Compound & System & Functional & Remark & Result \\
\hline
amorphous ZnSnO₃ network & reaction Zn-O + NH3 → Zn-NH2 + H-O of one molecule with one Zn-O bond, one representative site: d(Zn–O) = 1.91 Å, attacked Zn neighbors 4 O, leaving O neighbors 2 Zn + 1 Sn, ∠Zn–O–X = 103°, 117° from this bond & r2SCAN on r2SCAN+rVV10 geometries & barely checked against measurements; a learned potential made the glass; other bonds change too; probably about 0.2 eV too low, to judge by coupled cluster on molecules; the search is unsure in glasses with a metal; includes a lasting rearrangement of the glass & reaction barrier measured from the free molecule and the empty glass 1.87 eV \\
amorphous As₂Se₃ network & reaction As-Se + HF → As-F + H-Se of one molecule with one As-Se bond, attack on As bonded to 3 Se, cleaving one typical 2.4 Å bond to Se that bridges 2 As at 100° & PBE0-D3(BJ) on r2SCAN+rVV10 geometries & barely checked against measurements; a learned potential made the glass; probably about 0.2 eV too low, to judge by coupled cluster on molecules; the highest of 2 saddles & reaction barrier measured from the free molecule and the empty glass 1.26 eV; activation energy Ea from the lowest-energy pre-reaction state at the bond 1.61 eV \\
amorphous Na₂Si₂O₅ network & reaction Na-O + NH3 → Na-NH2 + H-O of one molecule with one Na-O bond, for one 2.27 Å bond chosen for a low-energy transition state, attacked Na bonded to 4 O, leaving O bonded to 1 Si and 3 Na at 88°, 120° and 139° to that bond & rev-vdW-DF2 on r2SCAN+rVV10 geometries & barely checked against measurements; a learned potential made the glass; other bonds change too; probably about 0.2 eV too low, to judge by coupled cluster on molecules; the search is unsure in glasses with a metal; includes a lasting rearrangement of the glass; a higher saddle may lie on the way & reaction barrier measured from the free molecule and the empty glass 0.56 eV \\
amorphous Ta2O5 & reaction Ta-O + CH3OH → Ta-OCH3 + H-O of one molecule with one Ta-O bond, at one 2.11 Å bond picked as typical, with the attacked Ta bonded to 6 O, and the leaving O to 3 Ta at angles of 104° and 127° to the bond & r2SCAN+rVV10 & barely checked against measurements; a learned potential made the glass; other bonds change too; probably about 0.2 eV too low, to judge by coupled cluster on molecules; the search is unsure in glasses with a metal; the attacked bond doesn't fully break; includes a lasting rearrangement of the glass & reaction barrier measured from the free molecule and the empty glass 2.04 eV \\
amorphous GeS2 & reaction Ge-S + HBr → Ge-Br + H-S of one molecule with one Ge-S bond, mean over 3 typical bonds & rev-vdW-DF2 on r2SCAN+rVV10 geometries & barely checked against measurements; a learned potential made the glass; probably about 0.2 eV too low, to judge by coupled cluster on molecules & reaction barrier measured from the free molecule and the empty glass 0.69 eV; activation energy Ea from the lowest-energy pre-reaction state at the bond 0.80 eV \\
amorphous Si₂N₂O network & reaction Si-O + CH3OH → Si-OCH3 + H-O of one molecule with one Si-O bond, minimum from a search over such bonds & r2SCAN+rVV10 & barely checked against measurements; a learned potential made the glass; probably about 0.2 eV too low, to judge by coupled cluster on molecules; the attacked bond doesn't fully break & reaction barrier measured from the free molecule and the empty glass -0.12 eV \\
amorphous WO₃ network & reaction W-O + H2O → W-OH + H-O of one molecule with one W-O bond, 3-bond average, typical sites & rev-vdW-DF2 on r2SCAN+rVV10 geometries & barely checked against measurements; a learned potential made the glass; its cells are open ones, with large voids; probably about 0.2 eV too low, to judge by coupled cluster on molecules; the search is unsure in glasses with a metal; at some sites the attacked bond doesn't fully break; at some sites a higher saddle may lie on the way & reaction barrier measured from the free molecule and the empty glass 0.46 eV \\
non-crystalline SiOₓ of composition x = 1.5 (Si₄₄O₆₆ cell) & reaction Si-O + NH3 → Si-NH2 + H-O of one molecule with one Si-O bond, for a representative 1.62 Å Si–O bond, attacked Si coordinated by 3 O and 1 Si, leaving O by 2 Si, Si–O–Si angle 150° & rev-vdW-DF2 on r2SCAN+rVV10 geometries & barely checked against measurements; the glass is a bond-switching model; probably about 0.2 eV too low, to judge by coupled cluster on molecules & reaction barrier measured from the free molecule and the empty glass 1.69 eV; activation energy Ea from the lowest-energy pre-reaction state at the bond 2.14 eV \\
β-Si₃N₄(0001) with a NH₂ coverage of 6.0 nm⁻² and a NH coverage of 6.0 nm⁻² & etch step (*N)2(*NH)Si(NH2) + HF(g) + MeOH(g) → (*N)2(*NH)SiF + CH3OH(g) + NH3(g) (HF replacing NH2, with MeOH as the proton's relay), surface area of 1.50 nm² per cell & ωB97M-V//r2SCAN+rVV10 with a CCSD(T) cluster correction & r2SCAN+rVV10 missed its lab check on barriers & saddle-point energy relative to the separated reactants -0.19 eV; reverse barrier height referenced to the adsorbed products 1.58 eV \\
amorphous ZrSiO4 & reaction Zr-O + NH3 → Zr-NH2 + H-O of one molecule with one Zr-O bond, lowest found in a search over such bonds & r2SCAN+rVV10 & barely checked against measurements; a learned potential made the glass; probably about 0.2 eV too low, to judge by coupled cluster on molecules; the search is unsure in glasses with a metal; the attacked bond doesn't fully break & reaction barrier measured from the free molecule and the empty glass 0.02 eV \\
clean Ir(111) & reaction Ru(EtCp)2 → Ru(EtCp)* + EtCp* (dissociative adsorption), A = 1.02 nm² per surface cell & RPBE//r2SCAN+rVV10 & r2SCAN+rVV10 missed its lab check on barriers; a higher saddle may lie on the way; crowded by its periodic images & ΔETS with reactants at infinite separation as reference 2.35 eV; backward barrier, largest climb from a minimum to a saddle 2.20 eV \\
amorphous TiSi₂O₆ network & reaction Ti-O + NH3 → Ti-NH2 + H-O of one molecule with one Ti-O bond, one typical bond, r(Ti–O) = 1.79 Å, CN(attacked Ti) = 4 O, CN(leaving O) = 1 Si + 1 Ti, θ at O = 129° relative to the bond & r2SCAN+rVV10 & barely checked against measurements; a learned potential made the glass; probably about 0.2 eV too low, to judge by coupled cluster on molecules; the search is unsure in glasses with a metal; the attacked bond doesn't fully break & reaction barrier measured from the free molecule and the empty glass 1.01 eV \\
a-SiOCN (11 at.% H, Si₄₀O₄₀N₁₈C₁₀H₁₄ supercell) & reaction Si-N + CH3OH → Si-OCH3 + H-N of one molecule with one Si-N bond, one bond of length 1.75 Å, chosen for low product energy, between the attacked Si (bound to 2 O and 2 N) and the departing N (bound to 3 Si, at 125° and 126° to the bond) & r2SCAN on r2SCAN+rVV10 geometries & barely checked against measurements; the glass is a bond-switching model; probably about 0.2 eV too low, to judge by coupled cluster on molecules & reaction barrier measured from the free molecule and the empty glass 1.19 eV; activation energy Ea from the lowest-energy pre-reaction state at the bond 1.63 eV \\
fluorinated Y₂O₃(111) surface of the bixbyite phase at a F coverage of 3.1 nm⁻² & ligand transfer F* + SiHCl(CH3)2 → Cl* + SiHF(CH3)2, which hands Cl to a top Y atom (originally bonded to 3 O and 3 F), surface area of 1.94 nm² per cell & rev-vdW-DF2//r2SCAN+rVV10 & r2SCAN+rVV10 missed its lab check on barriers & saddle-point energy relative to the separated reactants 0.47 eV; reverse barrier height referenced to the adsorbed products 1.46 eV \\
P-doped silica glass (PSG, atomic P/Si = 1/8, Si₃₂P₄O₇₄ supercell) & reaction P=O + H2 → P(H)-OH of one molecule with one P=O bond, minimum from a search over such bonds & rev-vdW-DF2 on r2SCAN+rVV10 geometries & barely checked against measurements; the glass is a bond-switching model; probably about 0.2 eV too low, to judge by coupled cluster on molecules & reaction barrier measured from the free molecule and the empty glass 1.55 eV \\
amorphous Ga2O3 & reaction Ga-O + H2 → Ga-H + H-O of one molecule with one Ga-O bond, at one 1.87 Å bond picked as typical, with the attacked Ga bonded to 4 O, and the leaving O to 3 Ga at angles of 111° and 121° to the bond & rev-vdW-DF2 on r2SCAN+rVV10 geometries & barely checked against measurements; a learned potential made the glass; other bonds change too; probably about 0.2 eV too low, to judge by coupled cluster on molecules; the search is unsure in glasses with a metal; reducing the cations instead may be far more favourable & reaction barrier measured from the free molecule and the empty glass 2.20 eV; activation energy Ea from the lowest-energy pre-reaction state at the bond 1.18 eV \\
α-cristobalite SiO₂(101) with 4.9 Q3 silanols per nm² & etch step (*O)2SiF2 + HF(g) + H2O(g) → (*O)SiF3 + *OH + H2O(g) (HF breaking the Si-O back bond, with H2O as the proton's relay; once the site has reacted with 1 HF), surface area of 1.63 nm² per cell & HSE06-D3(BJ)//r2SCAN+rVV10 & r2SCAN+rVV10 missed its lab check on barriers; the saddle may be that of another motion & saddle-point energy relative to the separated reactants -0.31 eV \\
non-crystalline SiOₓ of composition x = 1.75 (Si₄₀O₇₀ cell) & reaction Si-Si + NH3 → Si-NH2 + H-Si of one molecule with one Si-Si bond, low-product site with a 2.3 Å Si–Si bond, target Si bound to 3 O and 1 Si, leaving Si bound to 3 O and 1 Si inclined at 110°, 110° and 111° to the bond & rev-vdW-DF2 on r2SCAN+rVV10 geometries & barely checked against measurements; the glass is a bond-switching model; other bonds change too; probably about 0.2 eV too low, to judge by coupled cluster on molecules & reaction barrier measured from the free molecule and the empty glass 2.27 eV; activation energy Ea from the lowest-energy pre-reaction state at the bond 2.26 eV \\
amorphous GeSe & reaction Ge-Ge + NH3 → Ge-NH2 + H-Ge of one molecule with one Ge-Ge bond, at one 2.5 Å bond picked for a low transition state and for a low product, with the attacked Ge bonded to 3 Se and 1 Ge, and the leaving Ge to 4 Ge at angles of 82°, 107° and 112° to the bond & PBE0-D3(BJ) on r2SCAN+rVV10 geometries & barely checked against measurements; a learned potential made the glass; probably about 0.2 eV too low, to judge by coupled cluster on molecules & reaction barrier measured from the free molecule and the empty glass 1.05 eV; activation energy Ea from the lowest-energy pre-reaction state at the bond 1.13 eV \\
a-SiO₂ (1 OH per 6 Si, Si₃₆O₇₅H₆ supercell) & reaction Si-O + CH3OH → Si-OCH3 + H-O of one molecule with one Si-O bond, 3-bond average, typical sites & PBE0-D3(BJ) on r2SCAN+rVV10 geometries & barely checked against measurements; the glass is a bond-switching model; probably about 0.2 eV too low, to judge by coupled cluster on molecules; at some sites it includes a lasting rearrangement of the glass; at some sites a higher saddle may lie on the way & reaction barrier measured from the free molecule and the empty glass 1.65 eV \\
organosilicate glass (SiCOH) with one methyl group to each Si (modelled as Si22C22O33H66) & reaction Si-CH3 + H2S → Si-SH + CH4 of one molecule with one Si-CH3 bond, at one 1.84 Å bond picked as typical, with the attacked Si bonded to O at 1.62, O at 1.63, O at 1.63 and C at 1.84 Å, and the leaving C to 3 H and 1 Si at angles of 111°, 111° and 111° to the bond & PBE0-D3(BJ) on r2SCAN+rVV10 geometries & barely checked against measurements; the glass is a bond-switching model; probably about 0.2 eV too low, to judge by coupled cluster on molecules & reaction barrier measured from the free molecule and the empty glass 2.37 eV; activation energy Ea from the lowest-energy pre-reaction state at the bond 2.64 eV \\
hydrogenated amorphous silicon carbide (a-SiC:H, 42 at.% H, Si₄₀C₄₄H₆₀ cell) & reaction Si-C + H2S → Si-SH + H-C of one molecule with one Si-C bond, 3-bond average, typical sites & rev-vdW-DF2 on r2SCAN+rVV10 geometries & barely checked against measurements; the glass is a bond-switching model; probably about 0.2 eV too low, to judge by coupled cluster on molecules; many such bonds gave no path & reaction barrier measured from the free molecule and the empty glass 3.03 eV; activation energy Ea from the lowest-energy pre-reaction state at the bond 2.75 eV \\
OSG (SiCOH) with a Si-CH₂-Si to Si-O-Si ratio of 1:3 (Si₃₂C₁₆O₄₈H₃₂ cell) & reaction Si-C + CH3OH → Si-OCH3 + H-C of one molecule with one Si-C bond, for one representative 1.88 Å Si–C bond, attacked Si coordinated by 2 O and 2 C, leaving C by 2 H and 2 Si, at 107°, 108° and 118° to the breaking bond & r2SCAN+rVV10 & barely checked against measurements; the glass is a bond-switching model; probably about 0.2 eV too low, to judge by coupled cluster on molecules & reaction barrier measured from the free molecule and the empty glass 1.84 eV; activation energy Ea from the lowest-energy pre-reaction state at the bond 2.46 eV \\
amorphous Hf₂Si₂O₅N₂ network & reaction Si-O + NH3 → Si-NH2 + H-O of one molecule with one Si-O bond, attack on Si in one SiO4 unit, breaking a representative 1.59 Å bond to the O that bridges 1 Si and 1 Hf at 129° & rev-vdW-DF2 on r2SCAN+rVV10 geometries & barely checked against measurements; a learned potential made the glass; probably about 0.2 eV too low, to judge by coupled cluster on molecules; the search is unsure in glasses with a metal; the highest of 2 saddles; a higher saddle may lie on the way & reaction barrier measured from the free molecule and the empty glass 3.03 eV \\
amorphous InGaZnO₄ network & reaction Ga-O + H2O → Ga-OH + H-O of one molecule with one Ga-O bond, typical 1.87 Å bond, attacked Ga [5 O], leaving O [1 Ga, 2 Zn, 1 In, 103°, 106° and 131° to the bond] & PBE0-D3(BJ) on r2SCAN+rVV10 geometries & barely checked against measurements; a learned potential made the glass; other bonds change too; probably about 0.2 eV too low, to judge by coupled cluster on molecules; the search is unsure in glasses with a metal; the attacked bond doesn't fully break & reaction barrier measured from the free molecule and the empty glass 0.93 eV \\
Ge(100)-(2×1) surface with every surface dimer terminated by one H per atom & etch step I(g) → I (on its neighbour Ge), with the surface's Ge-Ge (the named bond) parted, and Ge-H formed (the first reaction of I• near the Ge-Ge dimer bond of (*Ge)2(*GeH)GeI), surface area of 1.28 nm² per cell & RPBE//r2SCAN+rVV10 & r2SCAN+rVV10 missed its lab check on barriers; a barrierless path may exist; another bond may react more easily; semilocal DFT tends to lower or remove radicals' barriers; without the halogen atom's spin-orbit coupling & saddle-point energy relative to the separated reactants -0.19 eV \\
amorphous TeO₂ network & reaction Te-O + H2O → Te-OH + H-O of one molecule with one Te-O bond, one site chosen for a low-lying TS, d(Te–O) = 2.13 Å, ∠Te–O–Te = 112°, 4 O on the attacked Te, 2 Te on the leaving O & rev-vdW-DF2 on r2SCAN+rVV10 geometries & barely checked against measurements; a learned potential made the glass; probably about 0.2 eV too low, to judge by coupled cluster on molecules; a higher saddle may lie on the way & reaction barrier measured from the free molecule and the empty glass 0.03 eV \\
Si-rich a-SiN:H with 13 at.% H (Si₅₂N₅₆H₁₆ model) & reaction Si-Si + HCl → Si-Cl + H-Si of one molecule with one Si-Si bond, single 2.43 Å Si–Si bond, a low-TS choice, attacked Si linked to 3 N and 1 Si, leaving Si linked to 1 H, 2 N and 1 Si at angles of 106°, 110° and 117° to the bond & r2SCAN on r2SCAN+rVV10 geometries & barely checked against measurements; the glass is a bond-switching model; probably about 0.2 eV too low, to judge by coupled cluster on molecules; the highest of 2 saddles; the attacked bond doesn't fully break; a higher saddle may lie on the way & reaction barrier measured from the free molecule and the empty glass 1.12 eV; activation energy Ea from the lowest-energy pre-reaction state at the bond 1.24 eV \\
amorphous Al₃O₃N network & reaction Al-N + H2 → Al-H + H-N of one molecule with one Al-N bond, 3-bond average, typical sites & r2SCAN+rVV10 & barely checked against measurements; a learned potential made the glass; probably about 0.2 eV too low, to judge by coupled cluster on molecules; the search is unsure in glasses with a metal; at some sites the attacked bond doesn't fully break & reaction barrier measured from the free molecule and the empty glass 2.72 eV \\
amorphous organosilicate dielectric (SiCOH) averaging 0.33 methyl groups per silicon atom (simulated as Si₃₀C₁₀O₅₅H₃₀) & reaction Si-O + HBr → Si-Br + H-O of one molecule with one Si-O bond, one representative site, d(Si–O) = 1.63 Å, ∠Si–O–Si = 144°, attacked Si bound to 3 O + 1 C, leaving O to 2 Si & r2SCAN on r2SCAN+rVV10 geometries & barely checked against measurements; the glass is a bond-switching model; probably about 0.2 eV too low, to judge by coupled cluster on molecules; the attacked bond doesn't fully break; a higher saddle may lie on the way & reaction barrier measured from the free molecule and the empty glass 1.85 eV; activation energy Ea from the lowest-energy pre-reaction state at the bond 1.53 eV \\
hydrogenated a-C containing 36 atom % H (C₉₆H₅₄ supercell) & reaction C=C + HBr → C(Br)-CH of one molecule with one C=C bond, at a representative double bond, C=C length 1.32 Å, attacked atom bonded to 3 C, far-end C bonded to 3 C making 116° and 126° with the bond & PBE0-D3(BJ) on r2SCAN+rVV10 geometries & barely checked against measurements; the glass is a bond-switching model; probably about 0.2 eV too low, to judge by coupled cluster on molecules & reaction barrier measured from the free molecule and the empty glass 1.84 eV \\
amorphous SrTiO₃ network & reaction Ti-O + NH3 → Ti-NH2 + H-O of one molecule with one Ti-O bond, for cleavage of one typical 1.78 Å bond between the Ti under attack (bound to 4 O) and the departing O (bound to 1 Ti and 3 Sr, at 99°, 108° and 133° to that bond) & r2SCAN+rVV10 & barely checked against measurements; a learned potential made the glass; other bonds change too; probably about 0.2 eV too low, to judge by coupled cluster on molecules; the search is unsure in glasses with a metal; the attacked bond doesn't fully break & reaction barrier measured from the free molecule and the empty glass 1.81 eV \\